Q: What does r²SCAN+U give for Na3VO4 [Pmn21]?
A: The net magnetic moment is 0.00 μB per atom.

Q: What does r²SCAN+rVV10 give for TlCu4Br5 [No. 82]?
A: The net magnetic moment is 0.00 μB per atom.

Q: What does HSE give for Ag2SnTe3 [Cmc21]?
A: The net magnetic moment is 0.00 μB per atom.

Task: estimate the r²SCAN result for ordered MnSb0.75As0.25 [No. 187].
Answer: net magnetic moment 1.87 μB per atom

Q: What does r²SCAN give for Sc3Zr5Co4Si8 [No. 6] (remark: the magnetic order is undecided)?
A: The net magnetic moment is 0.13 μB per atom.

Task: estimate the r²SCAN result for Heusler Ru2MnSi [No. 225].
Answer: net magnetic moment 0.00 μB per atom

Task: estimate the r²SCAN result for Ba2GdBiO6 [No. 148] (remark: the magnetic order is undecided).
Answer: net magnetic moment 0.00 μB per atom

Task: estimate the r²SCAN result for CrTi2O5 [No. 15].
Answer: net magnetic moment 0.25 μB per atom

Q: What does r²SCAN give for Hf12SeS2 [No. 148]?
A: The net magnetic moment is 0.00 μB per atom.

Q: What does rev-vdW-DF2 give for LiBrO4 [No. 63]?
A: The net magnetic moment is 0.00 μB per atom.

Q: What does GGA-PBE give for Ti5ZnIn3 [P63/mcm]?
A: The net magnetic moment is 0.00 μB per atom.

Q: What does r²SCAN+rVV10 give for LiCu2As2 [No. 12]?
A: The net magnetic moment is 0.00 μB per atom.

Task: estimate the r²SCAN+rVV10 result for Rb3Zr2Cl9 [No. 194].
Answer: net magnetic moment 0.00 μB per atom

Task: estimate the r²SCAN result for Ni6IrCu [I41/amd].
Answer: net magnetic moment 0.57 μB per atom

Task: estimate the GGA-PBE result for tetragonal Mn2PtSn [No. 119].
Answer: net magnetic moment 0.00 μB per atom

Task: estimate the r²SCAN result for CaZn2N2 [P-3m1].
Answer: net magnetic moment 0.00 μB per atom